Crystal & Symmetry & Functional & Remark & Result \\
\hline
cubic Ir(100)/cubic NaBr(100) interface & - & r²SCAN+rVV10 & this method failed a lab check: work of separation & work of separation 0.655 J/m² \\
junction between Hg₀.₄₃₇₅Mg₀.₅₆₂₅Se and Hg₀.₄₃₇₅Zn₀.₅₆₂₅Te, pseudomorphic on ZnTe(001) & - & HSE06 + SOC & - & electron barrier from the first layer into the second 0.451 eV; hole barrier from the first layer into the second -1.16 eV; calculated first layer's gap 1.54 eV; calculated second layer's gap 0.831 eV \\
TiN(001) coating on HfSiO₄(100) & - & r²SCAN+rVV10 & this method failed a lab check: a work of adhesion's change between two substrates & work of separation 0.720 J/m²; work of adhesion (at most twice the metal's surface energy) 0.724 J/m²; contact angle 126 degrees \\
P42/mnm MgF2(100) on Fm-3m BaSe(100) & - & r²SCAN+rVV10 with HSE06 band edges & - & valence offset (film less substrate) -5.17 eV; conduction offset (film less substrate) 1.79 eV \\
Sr₅Cd₃Sb₃F₇ & P4/nmm & HSE06 with spin-orbit coupling where it matters, at 300 K & - & density-of-states mass of the holes in HSE06 0.73 mₑ \\
cubic ScF₃(100)/tetragonal Pb₂ZrTiO₆(110) [perovskite (100)] interface & - & r²SCAN+rVV10 & - & work of separation 1.28 J/m²; shortest distance across 1.98 Å; interface dipole 2.67 eV \\
Ni(001) coating on La₂O₃(0001) & - & r²SCAN+rVV10 & - & spacing 1.70 Å \\
junction between Si₀.₀₉₃₇₅Ge₀.₉₀₆₂₅ and ZnS₀.₃₇₅Se₀.₆₂₅, pseudomorphic on GaAs(110) & - & HSE06 + SOC & - & hole barrier from the first layer into the second 1.68 eV; calculated first layer's gap 0.745 eV; calculated second layer's gap 2.41 eV \\
P-3m1 SnS2(0001) on P63/mmc WSe2(0001) & - & r²SCAN+rVV10 with HSE06 band edges & - & valence offset (film less substrate) -1.88 eV; conduction offset (film less substrate) -1.01 eV \\
tetragonal ZnGeAs₂(110)/rhombohedral NaInS₂(101̄4) interface & - & r²SCAN+rVV10 & - & work of separation 0.493 J/m²; shortest distance across 2.40 Å; interface dipole 1.23 eV \\
hcp Os(0001) contact to cubic BAs(110) & - & r²SCAN+rVV10 with HSE06 band edges & this method failed a lab check: a barrier's change between two metals on one substrate & electron barrier 1.33 eV; hole barrier 0.421 eV \\
junction between In₀.₆₂₅Ga₀.₃₇₅As and In₀.₀₆₂₅Al₀.₉₃₇₅As, pseudomorphic on In₀.₁₂₅Al₀.₈₇₅As(001) & - & HSE06 + SOC & - & electron barrier from the first layer into the second 0.696 eV; hole barrier from the first layer into the second 0.656 eV; calculated first layer's gap 0.583 eV; calculated second layer's gap 1.93 eV \\